Calculations on Am3CeCr4O12 (Pm) with r2SCAN+U yield a sizes of spin moments (with spin-orbit coupling, Ce) of 0.89 μB, a sizes of spin moments (with spin-orbit coupling, Cr) of 2.36 μB, a sizes of spin moments (with spin-orbit coupling, Am) of 5.28 μB and a net spin moment (with spin-orbit coupling) of 18.49 μB per formula unit.
With r2SCAN+rVV10, we obtain for AgCl6Cs2Ir (Fm-3m) a formation energy of -1.44 eV per atom.
With r2SCAN, we obtain for CuGaMgPt (F-43m) a formation energy of -0.50 eV per atom.
With r2SCAN, we obtain for YPdAu4 (R3m) a bulk modulus of 134 GPa.
Calculations on Cu4MnZn7 (P-1) with r2SCAN yield a volume of 13.0 Å³ per atom.
With r2SCAN, we obtain for jalpaite (Ag3CuS2) a quadrupole coupling size (S) of 6.70 MHz and a highest NQR line (S) of 3.55 MHz.
Calculations on Pd4B (C2/c) with r2SCAN yield an interband ε2 (0.5 eV) of 81, an interband ε2 (0.75 eV) of 26, an interband ε2 (1 eV) of 28, an interband ε2 (1.25 eV) of 29, an interband ε2 (1.5 eV) of 23 and an interband ε2 (2 eV) of 16.
Calculations on Au8CuZn2 (C2/m) with r2SCAN yield a shear modulus of 20.9 GPa, a Young's modulus of 59.8 GPa, a Poisson ratio of 0.43, a density of 16.3 g/cm³, a hydrostatic bulk modulus of 143 GPa and a universal anisotropy index of 2.3.
Calculations on C13H32Br2N2O2 (P1) with r2SCAN+rVV10 yield an elastic constant (C45) of -0.7 GPa, an elastic constant (C46) of -0.5 GPa and an elastic constant (C56) of -0.7 GPa.
Calculations on CaLaMg6 (Amm2) with r2SCAN yield a shear modulus of 15.4 GPa, a Young's modulus of 40.0 GPa, a Poisson ratio of 0.30, a density of 2.46 g/cm³, a hydrostatic bulk modulus of 33.1 GPa and a universal anisotropy index of 1.3.
Calculations on Ga16Ni3Y4 (P4/mmm) with r2SCAN yield an electrons per atom (filled shells, Y 4d) of 2.4, a band centre from the Fermi level (filled shells, Y 4d) of -3.11 eV, an electrons per atom (filled shells, Ni 3d) of 8.8, a band centre from the Fermi level (filled shells, Ni 3d) of -2.61 eV, an electrons per atom (filled shells, Ga 4s) of 1.1 and a band centre from the Fermi level (filled shells, Ga 4s) of -6.82 eV.
With r2SCAN+rVV10 shifted to the HSE06 gap, we obtain for Cl2Cu3O6Te2 (C2/m) a refractive index at long wavelengths of 2.04, an electronic permittivity of 4.15, a refractive index at 589 nm of 2.12, a birefringence at long wavelengths of 0.283, a birefringence at 589 nm of 0.350 and a Abbe number of 15.
With r2SCAN+rVV10, we obtain for C9H19NO7 (P1) an elastic constant (C24) of -4.4 GPa, an elastic constant (C25) of -0.1 GPa, an elastic constant (C26) of 11.4 GPa, an elastic constant (C34) of 1.1 GPa, an elastic constant (C35) of -1.7 GPa and an elastic constant (C36) of -0.5 GPa.
With r2SCAN, we obtain for CrMn2Si6 (C222) a mean electron effective mass of 2.00 electron masses.
Calculations on Ba4O10Sc3 (I4/mmm) with r2SCAN yield a net magnetic moment of 0.18 μB per atom.
With r2SCAN+rVV10, we obtain for Cs2CeAcS4 (P2/m) an other spins edge below the valence band top of 1.96 eV and an other spins edge above the conduction band bottom of 0.05 eV.